Calculated properties

KIrS2 (P-3m1), (11-20) surface, 14.7 Å film; r²SCAN; ionization potential: 3.46 eV
monoclinic MgZn₂SSe₂ (Cm); GGA-PBEsol; bulk modulus: 62 GPa
orthorhombic calcium orthostannate (Pbam), Si_Sn defect, 1 in every 4 substituted; HISS; computed widest gap near the Fermi level: 5.414 eV; computed gap between filled and empty levels: 5.414 eV [experiment: undoped Ca2SnO4 (Pbam): band gap 5.05 eV]
Ti8Zn (I4/mmm), (001) surface, 5.9 Å film; GGA-PBEsol; surface energy: 1.88 J/m2